- CoB [Pnma], (100) surface, 10.3 Å film: DFT-PBE surface energy 3.0 J m-2
- TiZrSi4(110) [C2/m], film thickness 7.0 Å: DFT-PBE E_vac − E_F 3.3 eV
- Ag(100) [C2/m], film thickness 10.3 Å: PET-MAD-S 1.6 (machine-learned potential) surface energy 1.1 J m-2 [lab value: Ag (Fm-3m): mean surface energy = 1.12 J/m² (polycrystal)]
- ZrHf [R-3m], neutral hafnium-on-zirconium antisite (Hf_Zr), 32-atom supercell: DFT-PBEsol average outward relaxation of the first-neighbor shell around the defect -0.013 angstrom, largest displacement of a host atom 0.014 angstrom
- AlIn4PAs4 [Cm], neutral indium vacancy (V_In) (site 1 of 4), 30-site supercell, all Δμ = 0 relative to the elemental phases: DFT-PBEsol ΔE_f 3.4 eV
- YP(001) [Fm-3m], film thickness 8.4 Å: DFT-PBEsol (remark: doubtful) electronic density of states near the Fermi level (within about 0.2 eV) 0.088 states/eV per atom
- Sn3Ca4Sr4Ge [Pm]: vdW-DF-C09 mixing enthalpy with respect to Pnma SrCaSn and Pnma SrCaGe 5.154 meV/atom
- tetragonal SrHfO3 [I4/mcm], (100) surface, 5.8 Å film: DFT-PBE valence band maximum below the vacuum level 5.3 eV